## amorphous InGaZnO4 of low density (5.24 g/cm³), Zn atom (neighbours O at 1.84, 1.90 and 1.97 Å; nearest metal Ga at 3.14 Å; 2.07 Å from the defect) at an O vacancy (charge +1; the missing O was bonded to 2 Ga and 1 Zn; nearest metals Ga at 1.8 Å, Zn at 2.1 Å, Ga at 2.7 Å, Zn at 3.1 Å and Zn at 3.6 Å)
HSE06 on r2SCAN geometries results
remark: a learned potential made the glass; this form is never the stable one in HSE06
atomic s spin population ρ_s in the PAW sphere: 0.003 electrons
p spin population ρ_p inside the atom's PAW sphere: 0.012 electrons
spin-up minus spin-down d occupation in the atom's PAW sphere: 0.011 electrons